Computed values

| Formula | Symmetry | Functional | Calculated band gap [eV] |
|---|---|---|---|
| Ag$_3$CuSe$_2$ | R32, No. 155 | BEEF-vdW | 0.00 |
| Ba$_2$LuBiO$_6$ | R$\bar{3}$, No. 148 | HSE06 | 3.53 |
| Y3SiN | Pm-3m | HSE06 | 0.00 |
| Ba2LuBiAu2Te6 | C2/m | HSE06 | 1.29 |